DFT results

[DFT-HSE06] nitrogen vacancy (V_N) in the vicinity of the Si2N2O/Si(001) interface, 0.2 Å into the Si from interface 1, at a site bonded to 3 Si (remark: one site in one model; this method missed its lab check): ε(0/-1) − E_VBM, Si = 0.76 eV, trap level depth E_c − E_t for the 0/-1 transition, relative to E_c of silicon = 0.37 eV, ε(0/-1) − E_VBM, a-Si2N2O = 2.26 eV, E_CBM(a-Si2N2O) − ε(0/-1) = 2.75 eV
[r²SCAN-D4/SMD//B3LYP-D4] aqueous-phase cleavage by H3PO4 of the Ti-N bond in the nitrogen-rich titanium nitride cluster model Ti(NH2)3-NHTi(NH2)3, 1 M etchant, 3 extra explicit solvent waters, competing path to the lowest found, bond from metal to incoming group forms first (remark: this method missed its lab check; the metal has fewer neighbors than in many solids, so may react far more easily than its film; the metal may hold too few waters; ωB97M-V's barriers on metals are below measured ones; forms with a further bridge, which can be much lower, were left out): ΔG‡(25 °C, largest rise from reactants or any earlier minimum) = 53.3 kJ/mol
[r²SCAN+rVV10] α-cristobalite SiO2(101) with a single-silanol density of 4.9 nm⁻², band of the Si-O stretch of OH bonded to Si (the lower in wavenumber of 2 such; one mode per cell) at the reacting site after the step O-SiMe3* + SiH(NMe2)3 → O-SiH(NMe2)2* + SiMe3(NMe2) (earlier: SiMe3(NMe2) binds at O-H and loses NMe2 as HNMe2), A_cell = 1.6 nm² (remark: such values missed their lab check in r2SCAN+rVV10; the product may have lower forms): ω_harm = 913 1/cm, harmonic frequency ω of the deuterated analog (D for H) = 914 1/cm
[DD-PBE0] a-In2O3 with interstitial O, mean over sites, Fermi level at the conduction band minimum, against ½O2 (remark: a learned potential made the glass; not checked against measurements, and a related check on crystals missed): E_f (q = -2) = -0.86 eV
[HSE06//r²SCAN+rVV10] initially bare Si(111), with adatoms and rest atoms (2×2), after adsorbing 1.3 F per nm², 1.53 nm² cell (remark: r2SCAN+rVV10 missed its lab check on level shifts): valence band edge of the top half of the slab, referenced to the vacuum level = -5.45 eV, CBM of the slab's upper half vs. vacuum = -4.45 eV
[PBEsol on r²SCAN geometries] silver in Fm-3m, no. 225, dissolved Ti (remark: the same calculation in r2SCAN missed its lab check on differences between solutes): Q_vac (equilibrium, from the most stable site) = 1.99 eV
[rev-vdW-DF2] bare (110)-oriented Mo, band of the rock of CH3 bonded to C (mixed with the skeletal bend at CH bonded to two C and N; skeletal bend at N bonded to two C and two Mo; the 6th highest in wavenumber of 8 such; one mode per cell) at the reacting site after the step SiH3(NiPr2) → SiH3* + NiPr2*, A_cell = 1.1 nm² (remark: not checked against measurements; the product may have lower forms): surface-normal component of the infrared intensity per cell = 0.0 km/mol
[DFT-HSE06] monoclinic hafnium oxide, aluminum-tungsten pair (Al_{Hf}–W_{Hf}), charge -1, spin 1, about C1 symmetry, nucleus: Hf with 7 O at 2.03 to 2.26 Å, 3.57 Å from the atom with the most spin (remark: hardly checked against measurements for such a metal; the isotropic part lacks core polarization): Hf-177 isotropic HFCC = 5.40 MHz, ¹⁷⁷Hf anisotropic hyperfine parameter b (A∥ = a + 2b) = 0.28 MHz
[RPBE//rev-vdW-DF2] CH3CH2I* → CH2CH2I* + H* on Rh(111) precovered with 9.9 F/nm², lateral cell area: 1.01 nm² (remark: not checked against measurements): surface reaction energy ΔE, each adsorbate in its own cell = 0.99 eV
[PBE0-D3(BJ)//ωB97X-D3(BJ)] reaction Sn(CH3)4(g) + SiH3N(CH3)2(g) → Sn(N(CH3)2)(CH3)3(g) + SiH3CH3(g) (ligand exchange) (remark: not checked against measurements): activation enthalpy ΔH‡ at 298 K for the singlet pathway from isolated reactants = 158.2 kJ/mol
[DFT-HSE06] MgZnSe2 in P-4m2, Ti on Mg's site, an ordered alloy: d_min(Ti–Se), q = +2 = 2.40 Å, off-center distance of the Ti dopant, charge state +2 = 0.01 Å, d_min(Ti–Se), q = +1 = 2.47 Å, off-center distance of the Ti dopant, charge state +1 = 0.01 Å, d_min(Ti–Se), q = 0 = 2.57 Å, off-center distance of the Ti dopant, charge state 0 = 0.00 Å
[DFT-HSE06] ordered GeSe0.75S0.25 in P-1, no. 2, gold in an interstitial position, ordered alloy: d_min(Au–Ge), q = +1 = 2.40 Å
[harmonic transition-state theory on rev-vdW-DF2] reaction AlCpCl* → AlCl* + (Cp)* on Al-terminated NiAl(100) (remark: this method missed its lab check on barriers; an adsorbate's ring lies on the surface, and has nearly left its metal): log10(k_1/s⁻¹), forward step, T = 200 °C = 2.8, log10(k_1/s⁻¹), forward step, T = 300 °C = 4.8, log10(k_1/s⁻¹), forward step, T = 400 °C = 6.2
[optB86b-vdW on r²SCAN geometries] Nb2N in P-31m, dissolved Ti, rich limits set by the pure elements or spontaneous vacancies, ignoring other compounds (remark: the same calculation in r2SCAN missed its lab check): Q (V_Nb mechanism, equilibrium, Nb-rich, from the most stable site) = 6.17 eV, equilibrium activation energy for diffusion by the Nb vacancy mechanism, relative to its most stable site (N-rich limit) = 4.59 eV
[HISS] oxygen interstitial defect in a-Ga-Zn-O, Ga/Zn = 1/5, average over sites (remark: a learned potential made the glass; not checked against measurements; it may sooner change its charge at most sites; a lower hop is often missed): lowest single-hop barrier (charge 0, the O-O bond passes to another pair of O) = 1.87 eV
[LAK on r²SCAN geometries] a-In-Zn-O (cation ratio In:Zn = 1:5), H atom (neighbours Zn at 1.64 Å (which has 3 O), Zn at 1.81 Å (3 O); nearest O at 2.67 and 2.72 Å) at an O vacancy holding one H (charge -1; as H on metal; the missing O was bonded to 2 In and 2 Zn; nearest metals Zn at 1.8 Å, Zn at 2.0 Å, In at 2.3 Å, In at 2.7 Å and Zn at 3.4 Å) (remark: such values missed their lab check, which had only other elements; a learned potential made the glass; it may ionize in a larger cell; metals trap two of the electrons, and in HSE06 such forms are almost never as stable as charge +1): nuclear quadrupole coupling constant C_Q of ²H = 0.062 MHz, quadrupolar asymmetry = 0.30
[r²SCAN with half a core hole] amorphous Ga2O3, O atom (neighbours Ga at 1.82 Å (which has 5 O), Ga at 1.92 Å (5 O), Ga at 1.98 Å (5 O); 2.2 Å from the defect) at an O vacancy (charge 0; the missing O was bonded to 3 Ga; nearest metals Ga at 1.4 Å, Ga at 1.5 Å, Ga at 2.8 Å, Ga at 3.2 Å and Ga at 3.3 Å), 1 eV broadening, energy scale calibrated to ZnO's measured peak (remark: such values missed their lab check; a learned potential made the glass): X-ray absorption onset E_onset at the O K edge (0.25 Mb criterion) = 533.13 eV, O K-edge absorption centroid position in the 528–548 eV window = 539.42 eV, O K-edge XANES peak energy (peak 1 of 3) = 535.7 eV, O K-edge absorption peak energy (2nd of 3 peaks) = 538.5 eV, energy of the 3rd of 3 peaks in the O K-edge XAS spectrum = 540.8 eV
[PBEsol ΔSCF on r²SCAN+rVV10 geometries] adsorbate-free Pt (111) facet, surface Pt atom (bonded to 8 Pt, and to Al of the adsorbate; level with the adsorbate-free surface's top heavy atom; one of 3 alike) beside the adsorbed product of the step AlMe2* → AlMe* + Me* (earlier: AlMe3 monomer dissociates at its bond to Me), adsorbate coverage of 0.94 per nm² (remark: its lab check passed, but had no case like this; one Me had left the Al atom beforehand, which the equation doesn't show; the program warned about the relaxation's electronic state; the product may have lower forms): Pt 4f7/2 binding energy (referenced to the Fermi level, calibrated to one measured line) = 70.74 eV, platinum 4f7/2 core-electron binding energy shift (ΔCEBE) from the same level in the substrate = -0.32 eV
[DD-PBE0 on HSE06 geometries] zincite (zinc oxide), chromium dopant on a zinc site, charge +1, spin 3/2, about Cs symmetry, nucleus: Cr with 4 O at 1.88 to 1.92 Å, part of the defect and with the most spin (remark: not checked against measurements): chromium-53 nuclear quadrupole coupling constant (NQCC) = -26.6 MHz
[DFT-r2SCAN] Ta4N5 in I4/m, C trapped at a vacancy of N, the lowest of the inequivalent N sites, C next to 5 Ta (remark: not checked against measurements): binding energy of interstitial carbon to the vacancy excluding ZPE (positive for attraction) = 4.56 eV, E_bind(C_i–vacancy) incl. ZPE (attraction positive) = 4.57 eV
[DFT-r2SCAN] a-In-Ga-O (cation ratio In:Ga = 1:5), O atom (bonded to 3 Ga; 2.43 Å from the defect) at interstitial H (charge -1; as H on metal; nearest metals Ga at 1.6 Å, Ga at 2.3 Å, Ga at 2.4 Å, Ga at 2.8 Å and Ga at 3.0 Å) (remark: not checked against measurements; a learned potential made the glass; usually not the lowest form at this charge; without the cell's charged background, about 0.2 eV higher per unit of positive charge; with the core hole its sign may differ): initial-state contribution to the O 1s binding energy shift from the average over O atoms in the defect-free film = -0.11 eV, initial-state O 1s core-level shift (CLS) from the same atom's binding energy in the pristine structure = -0.03 eV
[ωB97M-V//ωB97X-D3(BJ)] the gas-phase ligand exchange GeH3CH2CH3 + Zn(C2H5)2 → GeH2(CH2CH3)2 + ZnH(C2H5) (remark: not checked against measurements): ΔH_r(T = 298 K) = -15.4 kJ/mol, Gibbs free energy of the products relative to the reactants at 100 °C and 1 bar = -9.6 kJ/mol, Gibbs free energy of the products relative to the reactants at 200 °C and 1 bar = -8.5 kJ/mol, Gibbs free energy of the products relative to the reactants at 300 °C and 1 bar = -7.5 kJ/mol, Gibbs free energy of the products relative to the reactants at 400 °C and 1 bar = -6.5 kJ/mol
[r²SCAN+rVV10//rev-vdW-DF2] SiH3SiHSiH3(ads) on Ti5Si3(0001) with Si/Ti termination (remark: the same calculation in rev-vdW-DF2 missed its lab check; run without spin, with rev-vdW-DF2's change with spin added; the program warned about an electronic state): formation energy relative to SiH4(g) and H2(g) = -2.90 eV
[HSE06 ΔSCF on r²SCAN geometries] α-alumina, lanthanum-magnesium pair (La_{Al}–Mg_{Al}), charge -1, atom: Mg with 6 O at 1.91 to 2.14 Å, part of the defect (remark: such values missed their lab check, which had only other elements; the frozen core may make Mg's shifts 10 to 20% too large): Mg 2p core-level shift with respect to Mg_Al in the -1 charge state = 0.12 eV
[DFT-r2SCAN] alpha-quartz germanium dioxide in P3_121, no. 152, aluminum-hydrogen pair (Al_{Ge}–H_{i}), most favourable atomic arrangement for each defect charge (remark: not checked against measurements): lowest principal elastic dipole moment at charge 0 (positive sign: defect expands the lattice) = -0.8 eV, middle principal value of the elastic dipole tensor P_ij at q = 0 (positive = expands the crystal) = 1.0 eV, highest principal component of the elastic dipole tensor, P_max (charge state 0, positive for expansion of the host) = 3.3 eV
[ωB97M-V without VV10//ωB97X-D3(BJ)] gaseous SeMe(tBu), name: (tert-butyl)(methyl)selenium (remark: not checked against measurements): static isotropic electronic polarizability α_iso = 13.9 Å^3
[DFT-r2SCAN] amorphous In-Ga-Zn-O (In:Ga:Zn = 1:4:1), O atom (neighbours Ga at 1.81 Å (which has 4 O), In at 2.08 Å (5 O), In at 2.15 Å (6 O); 2.93 Å from the defect) at an O vacancy holding one H (charge -1; as H on metal; the missing O was bonded to 1 In, 2 Ga and 1 Zn; nearest metals Zn at 2.1 Å, In at 2.2 Å, Ga at 2.2 Å, Ga at 2.8 Å and Zn at 3.1 Å) (remark: such values missed their lab check; a learned potential made the glass; it may ionize in a larger cell; metals trap two of the electrons, and in HSE06 such forms are almost never as stable as charge +1): ¹⁷O quadrupole coupling C_Q (eQV_zz/h) = 3.14 MHz, quadrupolar asymmetry = 0.69
[HSE06 ΔSCF on r²SCAN+rVV10 geometries] β-Si3N4(0001) slab terminated by 6.0 OH and 6.0 NH per square nanometer of surface, Al atom (bonded to 3 Cl, and to O of the surface) of intact adsorbed AlCl3, adsorbate coverage of 0.67 per nm² (remark: not checked against measurements; the surface is metastable, as it has a lower form; a bond of the surface opens): Al 2p3/2 CLS relative to Al coordinated to 3 Cl in an isolated AlCl3 molecule = -2.34 eV
[r²SCAN-D4//ωB97X-D3(BJ)] gas-phase dissociative electron attachment e⁻ + SbMe2(NiPr2) → SbMe2 + NiPr2⁻ (remark: not checked against measurements): thermochemical threshold E_th(0 K) = 1.26 eV
[HSE06 on r²SCAN+rVV10 geometries] wurtzite AlN:O with 6.25% anion-site substitution and 2.08% of cation sites vacant for charge compensation, (0001) film at +3% biaxial strain, Al47N45O3 cell, uniform polarization reversal through the layered hexagonal structure (remark: not checked against measurements): ferroelectric switching barrier = 195.2 meV per formula unit
[DFT-r2SCAN] ruthenium dioxide in P4_2/mnm, no. 136, S trapped at a vacancy of Ru, sulfur with 3 O in its first coordination shell (remark: run without spin, though r2SCAN would give the crystal moments; rough, from a coarse k-mesh): trace of the relaxation volume tensor = 3.8 Å^3
[r²SCAN+rVV10//rev-vdW-DF2] solid Os(C5H4Br)(C5H5) (C5H4Br has SMILES Brc1ccc[cH-]1), molecular crystal, space group P21/m, 2 formula units per primitive cell, hypothetical packing copied from the Ru analogue (remark: the same calculation in rev-vdW-DF2 missed its lab check on differences between like compounds): magnitude of the static lattice energy (vibrations neglected) = 106.8 kJ/mol, enthalpy of sublimation at 298 K = 101.3 kJ/mol